Computed values

compound; symmetry; system; method; result
monoclinic In4GaAl2As7; Cm; neutral vacancy on the As sublattice (site 4 of 7), 42-atom cell, μ_i = μ_i(pure element); MACE-MPA-0 (machine-learned potential); E_form 1.96 eV
Bi3InSb2Te9; Cm; sheet, 1 layer; rVV10; energy of cleavage 0.44 J/m^2
ordered W0.4Mo0.6S0.4Se1.6; -; atomically thin sheet; DFT-PBEsol; electron affinity χ 3.74 eV
orthorhombic ordered Ba0.5Sr0.5Sn2O3; Amm2; -; DFT-HSE06; V/N 19.8 Å^3/atom
orthorhombic BaCuSn2; Cmcm; -; DFT-r2SCAN; "lattice parameter a 4.817 Å; b lattice parameter 19.54 Å; c-axis lattice parameter 4.653 Å; mass per unit volume 6.648 g cm⁻³; average nearest-neighbor distance ⟨d_NN⟩ 2.901 Å; shortest nearest-neighbor distance 2.657 Å"
monoclinic YNi11Si; C2/m; -; SOGGA; "density of states within about 0.4 eV of the Fermi energy 1.572 states/eV per atom; spin polarization ratio near the Fermi energy -16.56 %; largest local spin magnetic moment μ_spin 0.210 μB"
4Ha-tantalum diselenide; -; atomically thin sheet, 1-layer slab; r²SCAN+D3(BJ); density of states within about 0.2 eV of the Fermi energy 0.782 states/eV per atom
trigonal AlGeP; P3m1; (11-20) facet, 5.9 Å thin film; DFT-PBEsol; E_surf 1.03 J/m^2
MgZn3Se3Te; R3m; -; DFT (LDA); electron band mass 0.09 m0
orthorhombic Ag2BiSbSe4; Imma; (110) facet, 11.4 Å thin film; DFT-HSE06; E_surf 0.15 J/m^2
monoclinic ordered Zr0.5Ti0.5Te2; P2/m; Co replacing Ti, substituted fraction x = 1/4; r²SCAN+rVV10; "lattice parameter a 6.638 Å; b lattice parameter 3.886 Å; c-axis lattice parameter 6.687 Å; average nearest-neighbor distance at the 6-coordinate dopant site 2.662 Å; per-atom volume change ΔV/V_0 -1.146 %"
tetragonal Pt2CuAl3; P-4m2; -; DFT (LDA); density of states within about 0.4 eV of the Fermi energy 0.383 states/eV per atom